Computed values

an As dangling bond (backed by two Ga and one As) near the interface of Al2O3 on As-terminated GaAs(001), 1.6 Å into the GaAs from interface 2, the lower As-terminated (001) face of GaAs against Al2O3, total charge 0, reaction: As• + NH3 → As-NH2 + H by HISS (remark: one path at one site in one model; the released atom ends up bonded, not free; an end point may not be fully relaxed; more than one step, with one saddle converged; not checked against measurements) => barrier height for the reverse reaction 1.25 eV
hydroxylated α-Al$_{2}$O$_{3}$(0001) termination with 15.3 μ-OH/nm², Ta atom (bonded to 5 O, and to O of the surface) of intact adsorbed Ta(OEt)5, coverage 0.73 per nm² by PBEsol ΔSCF on r2SCAN+rVV10 geometries (remark: not checked against measurements; less sure for a transition metal in a compound) => core-level Ta 4f7/2 binding-energy shift (relative to Ta bonded to 5 O in gaseous Ta(OEt)5) -0.62 eV
Al(C$_{2}$H$_{5}$)$_{2}$F* → Al(C$_{2}$H$_{5}$)$_{2}$* + F* on the Al-terminated Ni$_{2}$Al$_{3}$(10-11) surface by harmonic transition-state theory on r2SCAN+rVV10//rev-vdW-DF2 (remark: the same calculation in rev-vdW-DF2 missed its lab check on barriers) => decadic logarithm of the forward rate coefficient in s⁻¹ at 200 °C 6.6, decadic logarithm of the forward rate coefficient in s⁻¹ at 300 °C 7.6, decadic logarithm of the forward rate coefficient in s⁻¹ at 400 °C 8.3, log10 of the reverse rate constant in s⁻¹ at 300 °C, per site at unit coverages 7.7, common logarithm of the reaction probability per molecule striking the surface from the gas at 300 °C 0.0
otherwise H-terminated Si$_{0.25}$Ge$_{0.75}$(001)-(2×1), band of the twist of BH2 bonded to two Si (mixed with the wag of H bonded to B and Si; one mode per cell) at the reacting site after the step B2H6(g) → BH3* + BH3(g) (at the two atoms of one dimer (bare Si and bare Si)), 2.5 nm² cell by DFT (PBEsol) (remark: the product may have lower forms) => band position (harmonic approximation) 891 1/cm
reaction (Cp)* → cyclo[CCHCHCHCH]* + H* on Ni-terminated δ-Ni2Si(100) (axes b < a < c) precovered with 15.3 Si per nm², 1.05 nm² cell by r2SCAN+rVV10//rev-vdW-DF2 (remark: the same calculation in rev-vdW-DF2 missed its lab check on clean surfaces' barriers; the surface itself rearranges; the barrier may be too high, as the path starts above the reactants' lowest state) => E$_{TS}$ − E$_{IS}$, with the adsorbed reactant as initial state 1.39 eV
a-InGaO (In:Ga = 1:1), O atom (bonded to 1 In and 2 Ga; 3.00 Å from the defect) at an O vacancy holding one H (charge +1; as H on metal; the missing O was bonded to 1 In and 2 Ga; nearest metals Ga at 1.6 Å, In at 2.2 Å, Ga at 2.8 Å, In at 3.4 Å and Ga at 3.6 Å) by r2SCAN meta-GGA (remark: such values missed their lab check; a learned potential made the glass; includes a lasting rearrangement of the glass) => nuclear quadrupole coupling constant C_Q of ¹⁷O 2.70 MHz, asymmetry η$_{Q}$ of the quadrupole coupling tensor 0.79
CO/Au(111), clean surface, coverage 0.86 per nm², intact by rev-vdW-DF2 (remark: the same calculation in r2SCAN+rVV10 missed its lab check; the real surface's reconstruction is left out) => adsorption energy (negative if bound) -0.43 eV
hexagonal carborundum (SiC) (space group P6$_{3}$mc), C_Si at the Si core of the basal-plane 90° Shockley partial dislocation, 4H polytype, Burgers vector 1/3⟨1-100⟩, line along ⟨11-20⟩, glide plane (0001), core structure: glide set, with the double-period reconstruction, one defect per 12.3 Å of line by r2SCAN meta-GGA (remark: this method missed its lab check in Si) => binding energy to the dislocation (positive = attractive) at a Fermi level 0.48 eV above the VBM 1.67 eV, binding energy to the dislocation (positive = attractive) at a Fermi level 2.4 eV above the VBM 1.44 eV
gas-phase reaction TaBr$_{3}$I$_{2}$ + HI → TaBr$_{2}$I$_{3}$ + HBr by PW6B95-D3(BJ)//ωB97X-D3(BJ) (remark: the same calculation in ωB97M-V missed its lab check on activation energies) => enthalpy of activation at 298 K (singlet pathway, from separated reactants) 12.4 kJ mol⁻¹
solution-phase equilibrium C$_{2}$H$_{8}$N$_{2}$ + [Cd(C$_{2}$H$_{8}$N$_{2}$)(H$_{2}$O)$_{4}$]²⁺ ⇌ [Cd(C$_{2}$H$_{8}$N$_{2}$)$_{2}$(H$_{2}$O)$_{2}$]²⁺ + 2 H$_{2}$O (solvent: water), ligand, in any protonation state: ethylenediamine by PBE0-D3(BJ)/SMD//B3LYP-D4 with 12 explicit outer waters (remark: the same calculation in ωB97M-V/SMD missed its lab check; the method's mean absolute error on like measurements is 3.3 log units; a structure keeps a stray imaginary mode) => binding constant expressed as log10 K at 25 °C 8.4
zincblende SiGe (space group F-43m), interstitial Co ($\mathrm{Co_{i}}$), an ordered alloy, charge +1, spin 1, about Td symmetry, nucleus: Ge with 4 Si at 2.40 to 2.44 Å and 1 Co at 2.81 Å, 2.81 Å from the atom with the most spin, mean of 6 alike by DD-PBE0 on HSE06 geometries => spin-up minus spin-down electron count in the atom's Voronoi cell 0.000 electrons
tetragonal moly disilicide (MoSi$_{2}$) (space group I4/mmm), diffusion of interstitial F by PBEsol on rescaled r2SCAN geometries (remark: not checked against measurements) => migration barrier for 3D diffusion without ZPE correction 0.61 eV, energy barrier to diffusion in 3D with zero-point vibrational energy from r2SCAN 0.59 eV
amorphous Ta2O5 with 4.7 OH per nm², surface O atom (bonded to 2 Ta, and to Ti of the adsorbate; 1.8 Å below the adsorbate-free surface's top heavy atom) beside the adsorbed product of the step O-Ti(OiPr)3* + H2O → O-Ti(OH)(OiPr)2* + iPrOH (earlier: Ti(OiPr)4 binds at O-H and loses OiPr as iPrOH), coverage 0.79 per nm² by r2SCAN ΔSCF on r2SCAN+rVV10 geometries (remark: its lab check passed, but had no case like this; one small patch, and a learned potential made the glass; the surface is metastable, as it has a lower form; the product may have lower forms) => E$_{B}$(O 1s) (adsorbate-free surface E$_{vac}$ = 0, calibrated to one experimental line) 534.88 eV, O 1s core-level shift with respect to the substrate line -0.35 eV, O 1s BE shift from the substrate line (initial-state part only) -0.36 eV, screening component of the substrate-referenced oxygen 1s binding-energy shift 0.01 eV
single Bi adatom at a type-A step edge (square microfacet) of Al(111) by transition-state theory on PBEsol with r2SCAN+rVV10's prefactor (remark: the same calculation in r2SCAN+rVV10 missed its lab check on barriers) => per-path rate constant for interlayer hopping down the step at 25 °C 31000 s⁻¹, per-path rate constant for interlayer hopping down the step at 100 °C 1.1e+06 s⁻¹, per-path rate constant for interlayer hopping down the step at 250 °C 6.1e+07 s⁻¹, per-path rate constant for interlayer hopping down the step at 400 °C 5.8e+08 s⁻¹
a bilayer of GaSe-type Ga2SSe (Se-Ga-Ga-S from the bottom) on HfS2 sliding from AbC AccA to AbC BaaB stacking, sites lettered from the bottom, anions in capitals, strained to a common lattice by r2SCAN+rVV10 (remark: not checked against measurements; the shear stress is rough) => interlayer shear strength (τ$_{max}$) starting from AbC AccA stacking 332 MPa
aluminium nitride (AlN), Pt dopant on an Al site ($\mathrm{Pt_{Al}}$), net spin 2 μB at charge +1 and 3 μB at charge 0 by DD-r2SCAN => ΔQ (+1/0) 2.89 amu^½ Å, maximum atomic displacement between charge states +1 and 0 0.25 Å